First-principles data

formula  symmetry  case  functional  remark  BSE absorption cross-section at the first S K-edge peak [Mb]
AgZn₂InS₄  I4̄, no. 82  -  the Bethe-Salpeter equation for an X-ray absorption spectrum (on r2SCAN's bands)  -  0.25
In₅Sb₃S₃  Pmm2, no. 25  -  the Bethe-Salpeter equation for an X-ray absorption spectrum (on r2SCAN's bands)  at one of S's 2 sites  0.33
La5O2NS4  C2/m  -  the Bethe-Salpeter equation for an X-ray absorption spectrum (on r2SCAN's bands)  at one of S's 4 sites  0.21
In₅As₃S₃  Pmm2, no. 25  -  the Bethe-Salpeter equation for an X-ray absorption spectrum (on r2SCAN's bands)  at one of S's 2 sites  0.34
AgAlSeS  I2₁2₁2₁, no. 24  -  the Bethe-Salpeter equation for an X-ray absorption spectrum (on r2SCAN's bands)  -  0.29
baryte (BaSO₄)  -  -  the Bethe-Salpeter equation for an X-ray absorption spectrum (on r2SCAN's bands)  -  1.24
Na₃BS₃  C2/c, no. 15  -  the Bethe-Salpeter equation for an X-ray absorption spectrum (on r2SCAN's bands)  -  0.09
Dy₄MgS₇  C2/m, no. 12  -  the Bethe-Salpeter equation for an X-ray absorption spectrum (on r2SCAN's bands)  -  0.21
Cu₂ZnSiTeS₃  Cm, no. 8  -  the Bethe-Salpeter equation for an X-ray absorption spectrum (on r2SCAN's bands)  -  0.23
ordered Mg₀.₅Zn₀.₅Se₀.₅S₀.₅  P3m1, no. 156  -  the Bethe-Salpeter equation for an X-ray absorption spectrum (on r2SCAN's bands)  -  0.29
ordered SiSe₀.₇₅S₀.₂₅  Pmn2₁, no. 31  -  the Bethe-Salpeter equation for an X-ray absorption spectrum (on r2SCAN's bands)  -  0.35
NaSbS2  C2/c  -  the Bethe-Salpeter equation for an X-ray absorption spectrum (on r2SCAN's bands)  -  0.28
Rb₂AgPS₄  P1̄, no. 2  element: S  the Bethe-Salpeter equation for an X-ray absorption spectrum (on r2SCAN's bands)  at one of S's 4 sites  0.26
Ag₂CdSiSeS₃  Pmn2₁, no. 31  element: S  the Bethe-Salpeter equation for an X-ray absorption spectrum (on r2SCAN's bands)  at one of S's 2 sites  0.28
AgCuAl2S4  I-4  -  the Bethe-Salpeter equation for an X-ray absorption spectrum (on r2SCAN's bands)  -  0.28
SiS2  P21/c  -  the Bethe-Salpeter equation for an X-ray absorption spectrum (on r2SCAN's bands)  at one of S's 2 sites  0.29